Simulation summary

compound, symmetry, case, expt., functional, remark, result
GdSbTe3, R3m, -, -, r2SCAN+rVV10, -, elongation ratio of the Wulff shape 1
RbCaSb, P4/nmm, -, -, HSE, -, calculated direct gap Eg^dir 2.30 eV; bandgap calculated with spin–orbit coupling (SOC) 2.09 eV
NaGa2Ge2, Imm2, -, -, r2SCAN+rVV10, -, volumetric mass density 5.00 g/cm³; cohesive energy 3.12 eV atom⁻¹; DOS at the Fermi level 0.223 per eV per atom
Ba7SrW8N24, P1, (100) surface, -, r²SCAN, may be polar, surface formation energy 0.77 J/m^2
CoAl2O4, Fd-3m, -, density 4.37 g/cm³ (cubic), r²SCAN, -, volumetric mass density 4.44 g/cm³; energy above the convex hull of competing phases -15 meV per atom; cohesive energy 6.04 eV atom⁻¹
Bi₂₄TiSb₇Te₄₈, Cm, -, -, r2SCAN+rVV10, -, G-modulus 7 GPa; elastic modulus 20 GPa
Ge₃P₄, P4̄3m, -, -, r²SCAN, -, hydrogenic donor ionization energy ED 18.1 meV; aB* of a hydrogen-like donor 25.2 Å; effective static dielectric constant seen by a point charge 15.7
delta′-NbN, P63/mmc, -, NbN (phase not stated): work function 3.92 eV, "r2SCAN, for its lowest face", -, γs 2.40 J/m^2; workfunction ϕ 3.72 eV
Ni15CuSi24, P3m1, "(01-13) surface, no spin", -, r²SCAN, -, surface formation energy 1.77 J/m^2
hexagonal close-packed Al, -, (202̄1) surface, Al (Fm-3m): mean surface energy 0.98 J/m² (solid-vapor surface), r²SCAN, -, surface formation energy 0.93 J/m^2
ordered Rb₀.₇₅Na₀.₂₅, P6₃/mmc, -, -, r2SCAN+rVV10, -, K0 3 GPa
BaZrN2, P4/nmm, -, -, DD-RSH-CAM with spin-orbit coupling, -, calculated DD-RSH-CAM minimum direct gap minus fundamental gap 0.00 eV
SbTeS2, P1, (011) surface, -, r2SCAN+rVV10, a learned potential puts a cut that couldn't be used 0.09 J/m² lower, electron affinity at the semilocal level 4.21 eV; ionization potential (semilocal DFT) 4.94 eV
HfMn6Ga2Sn4, P6/mmm, -, -, r²SCAN, -, elongation ratio of the Wulff shape 1; Wulff shape flatness 1.15; fractional area of the dominant set of symmetry-equivalent faces on the Wulff polyhedron 27 %; area-averaged γ of the equilibrium crystal shape (ECS) 1.04 J/m^2; energy of formation of a 5 nm nanocrystal -0.007 eV atom⁻¹; sphericity of the Wulff shape 0.94
HfRuBi, F4̄3m, (100) surface, -, r²SCAN, -, surface formation energy 1.25 J/m^2
Sr₃B₂S₆, C2/c, -, -, r²SCAN, -, formation energy -1.62 eV atom⁻¹
orthorhombic W₂C, -, dilute Hf solute, -, r²SCAN, -, solution enthalpy ΔH_sol of hafnium -1.50 eV; enthalpy of solution of Hf at saturation 0.31 eV; misfit volume of Hf 3.8 Å3
olivine-type MgAl₂S₄, -, -, -, r2SCAN+rVV10, -, K0 74 GPa
MgZn3Se4, I-42m, (001) surface, -, r²SCAN, -, surface formation energy 0.57 J/m^2
Cd2OTe, I-42d, Sc on Cd's site, -, a hydrogen-like model (on r2SCAN's band mass), a hydrogen-like estimate, EC − ED (HSE06) 0.00 eV; depth of the deepest CTL from the closest band edge (HSE06 hybrid functional) 0.00 eV
wurtz-stannite Li₂CdGeS₄, -, "neutral Va(S) center, at the S-rich extreme", -, HSE, -, E_f 2.24 eV
Y₂SiSe, I4₁/amd, -, -, r²SCAN, -, net magnetization 0.00 μ_B/atom
CoTaTe₂, P2₁/c, -, -, "r2SCAN+rVV10, with faces that a learned potential relaxed and DFT didn't", -, formation energy of a 5 nm nanoparticle from MLIP-relaxed slabs (no DFT relaxation) -0.183 eV atom⁻¹
CaZnTi₂O₆, R3, -, -, G0W0 with spin-orbit coupling, -, calculated energy band gap 5.46 eV
Ba2La2Se5, Cmce, (100) surface, -, r2SCAN+rVV10, -, surface formation energy 0.59 J/m^2
Sr₁₆Cr₇RhSb₈O₄₈, I4/m, -, -, r2SCAN+U, -, maximum on-site magnetic moment 2.43 μ_B; volume magnetization μ0M 0.04 T; FM stabilisation energy against the most favourable competing order -2 meV per magnetic atom
Sr₇Zn₂S₈, R3̄m, without spin polarization, -, r²SCAN, -, atomic volume 26.2 Å3/atom
TmMnGe, P-62m, -, -, r²SCAN, -, G-modulus 55 GPa; elastic modulus 136 GPa
CaAg2Zn9, I41/amd, -, -, r²SCAN, -, energy cost of the most favourable interchange of two atoms of different species -0.27 eV
AgSn₃Se₄, Cmmm, (111) surface, -, RPBE, -, surface formation energy 0.09 J/m^2
CaYBiSe4, P2/m, -, -, HSEsol, -, formation energy -1.54 eV atom⁻¹
NaAg₇Cr₈Zr₈S₃₂, Fmm2, -, -, r²SCAN, -, formation energy -1.22 eV atom⁻¹